First-principles data

Within DFT-PBE, HfW2TiO8 [Pmmm] is found to have a volume of 12 Å³/atom.

cubic magnesium metastannate (MgSnO₃) [Pm3̄m] was studied in PET-MAD-S 1.6 (machine-learned potential), where its volume equals 13 Å³/atom.

Within DFT-PBE, Pd2GeSi [Pmn21] (+1.5% uniaxial strain along [001]) is found to have a volume of 16 Å³/atom.

Within DFT-PBE, Sn2Hg3Zn3S8 [P3m1] is found to have a volume of 26 Å³/atom.